{"compound": "TlMnVF₆", "space_group": "#5", "method": "r²SCAN+U", "net magnetic moment [μB/atom]": 0.78}
{"compound": "CsPmCdSe3", "space_group": "Cmcm", "method": "r²SCAN+rVV10", "formation energy [eV/atom]": -1.61}
{"compound": "In₁₂Sn₃Sb", "space_group": "#123", "method": "r²SCAN", "formation energy [eV/atom]": 0.06}
{"compound": "V₃Cr₁₃", "space_group": "#38", "method": "r²SCAN", "net magnetic moment [μB/atom]": 0.07}
{"compound": "BaSrW₂O₈", "space_group": "#119", "method": "r²SCAN", "volume [Å³/atom]": 18.1}
{"compound": "Tl2TaBr4Cl2", "space_group": "C2/m", "method": "r²SCAN+rVV10 shifted to the HSE06 gap", "refractive index at long wavelengths": 2.19, "electronic permittivity": 4.78, "refractive index at 589 nm": 2.24, "birefringence at long wavelengths": 0.031, "birefringence at 589 nm": 0.250, "onset of direct absorption at 1 per μm [eV]": 1.64}
{"compound": "KRh₂Se₄", "space_group": "#10", "method": "r²SCAN+rVV10", "permittivity at 633 nm (ε1)": 9.6, "permittivity at 633 nm (ε2)": 9.9}
{"compound": "BaSr₂BiO₆", "space_group": "#14", "method": "r²SCAN", "electrons per atom (filled shells, Ba 5p)": 5.9, "band centre from the Fermi level (filled shells, Ba 5p) [eV]": -10.32, "electrons per atom (filled shells, Bi 6s)": 1.0, "band centre from the Fermi level (filled shells, Bi 6s) [eV]": -7.79, "electrons per atom (filled shells, Bi 6p)": 1.1, "band centre from the Fermi level (filled shells, Bi 6p) [eV]": -3.23}
{"compound": "CuZrF₆·4H₂O", "space_group": "#14", "method": "r²SCAN+rVV10", "effective density of valence states at 300 K [per cm³]": 7.2e+20, "distance to the next valence band of its spin [eV]": 0.00, "distance to the valence top of the other spin [eV]": 0.77}
{"compound": "Sc₆Co₇Al₁₆", "space_group": "#225", "method": "r²SCAN", "states at the Fermi level [per eV per atom]": 0.37}
{"compound": "In2Po3", "space_group": "Imm2", "method": "r²SCAN+rVV10", "sunlight absorbed by an opaque piece [%]": 62, "daylight through a 10 nm film [%]": 34, "width of hyperbolic range [eV]": 0.00, "mean interband ε2 from 800 to 2500 nm": 4.8}
{"compound": "CsLi₂TeCl", "space_group": "#107", "method": "r²SCAN+rVV10", "formation energy [eV/atom]": -1.59}
{"compound": "Pt2ZrAl", "space_group": "P63/mmc", "method": "r²SCAN", "unscreened plasma energy of free electrons [eV]": 4.22, "least unscreened plasma energy over polarisations [eV]": 3.14, "lowest plasmon [eV]": 14.01, "sunlight absorbed by an opaque piece [%]": 52, "daylight through a 10 nm film [%]": 33, "width of hyperbolic range [eV]": 0.12}
{"compound": "BaPaTaS₆", "space_group": "#163", "method": "r²SCAN+rVV10", "volume [Å³/atom]": 28.0}
{"compound": "CaLaCuGa", "space_group": "#216", "method": "r²SCAN", "colour CIELAB (L*)": 81, "colour CIELAB (a*)": -4, "colour CIELAB (b*)": -3, "colour CIELAB (C*)": 5}
{"compound": "MgCdTe₂", "space_group": "#6", "method": "r²SCAN+rVV10", "elastic constant (C11) [GPa]": 34.1, "elastic constant (C12) [GPa]": 19.4, "elastic constant (C13) [GPa]": 12.0, "elastic constant (C22) [GPa]": 53.6, "elastic constant (C23) [GPa]": 16.4, "elastic constant (C33) [GPa]": 36.2}
{"compound": "Zr₆VTe₂", "space_group": "#189", "method": "r²SCAN", "electrons per atom (filled shells, Te 5p)": 4.2, "band centre from the Fermi level (filled shells, Te 5p) [eV]": -5.12}
{"compound": "Mg2NiAl3", "space_group": "P63/mmc", "method": "r²SCAN", "shear modulus [GPa]": 58.8, "Young's modulus [GPa]": 145, "Poisson ratio": 0.23, "density [g/cm³]": 3.22, "hydrostatic bulk modulus [GPa]": 89.7, "universal anisotropy index": 0.12}
{"compound": "PrCuSn", "space_group": "#194", "method": "r²SCAN", "permittivity at 633 nm (ε1)": -0.52, "permittivity at 633 nm (ε2)": 11}
{"compound": "ZrPd₂In₂", "space_group": "#59", "method": "r²SCAN", "width of hyperbolic range [eV]": 0.00, "mean interband ε2 from 800 to 2500 nm": 29}
{"compound": "SrCaAl4O8", "space_group": "Imm2", "method": "r²SCAN", "field gradient Vzz (Sr) [×10²¹ V/m²]": -6.54, "field gradient's asymmetry (Sr)": 0.52, "quadrupole coupling size (Sr) [MHz]": 48.3, "highest NQR line (Sr) [MHz]": 7.86, "field gradient Vzz (Ca) [×10²¹ V/m²]": -2.47, "field gradient's asymmetry (Ca)": 0.67}
{"compound": "Sr₅Ca₃Mn₇TiO₂₄", "space_group": "#8", "method": "r²SCAN+U shifted to the HSE06 gap", "refractive index at 589 nm (along b)": 2.88, "refractive index at 589 nm (nearly perpendicular to the bc plane)": 2.91, "refractive index at 589 nm (at 5° from c)": 2.92}
{"compound": "Sc₂HfAs₂", "space_group": "#127", "method": "r²SCAN", "permittivity at 633 nm (ε1)": 6.6, "permittivity at 633 nm (ε2)": 16}
{"compound": "K3Np2TiS6", "space_group": "C2/m", "method": "r²SCAN", "electron mass (along b) [m_e]": 0.30, "electron mass (at 4° from the normal to the bc plane) [m_e]": 0.90, "electron mass (at 4° from c) [m_e]": 2.3}